{"formula": "ZrTiHf2O8", "sg": "Immm", "xc": "PET-OMAD-S (machine-learned potential)", "Voigt–Reuss–Hill shear modulus [GPa]": 82.70, "VRH-averaged elastic modulus E [GPa]": 219.7, "Poisson's ratio (Hill)": 0.328, "speed of sound (longitudinal, polycrystalline) [km s⁻¹]": 6.682, "shear sound speed (polycrystalline) [km s⁻¹]": 3.379, "Debye temperature (elastic) [K]": 493.7}
{"formula": "AgSc2In", "sg": "P4/mmm", "case": "on the lattice of MgSc2In", "xc": "GGA-PBEsol", "remark": "without LO-TO splitting", "highest phonon wavenumber at q = 0 (without LO–TO splitting) [cm-1]": 217}
{"formula": "CsMgBeCl5", "sg": "P1", "xc": "HSE", "lattice parameter b [Å]": 6.083, "c-axis length [Å]": 7.997, "mass per unit volume [g cm⁻³]": 2.311, "⟨dNN⟩ [Å]": 2.282}
{"formula": "VAu5", "sg": "P2/m", "case": "+1.5% biaxial strain in the (001) plane", "xc": "vdW-DF2", "density of states N(E) averaged over approximately EF ± 0.4 eV [states/eV per atom]": 0.664, "highest spin moment of any atom [μB]": 2.318}
{"formula": "chalcopyrite zinc silicon diphosphide", "case": "ε = -3% along [110], all other strain components zero", "xc": "GGA-PBEsol", "lowest ω_opt(Γ) (< 0 if imaginary) [cm-1]": 96.24}
{"formula": "CaO4Br2", "sg": "Ccce", "xc": "BLYP+D3(BJ)", "remark": "without LO-TO splitting", "highest phonon wavenumber at q = 0 (without LO–TO splitting) [cm-1]": 692}
{"formula": "Cu3Ni3Sn2", "sg": "Fmmm", "xc": "HSE", "density of states N(E) averaged over approximately EF ± 0.4 eV [states/eV per atom]": 0.364, "max. Γ phonon freq. (computed cell) [cm-1]": 237.8}
{"formula": "cubic zinc dioxide", "case": "(001) in-plane biaxial strain of +1%", "xc": "HSE", "mass per unit volume [g cm⁻³]": 5.487, "⟨dNN⟩ [Å]": 1.666, "minimum distance from O to its nearest neighbors [Å]": 1.453, "maximum first-shell bond length around oxygen [Å]": 1.453, "strain perpendicular to the (001) plane [%]": -0.893, "observed": "unstrained ZnO2 (Pa-3): density = 5.5 g/cm³ (298 K)"}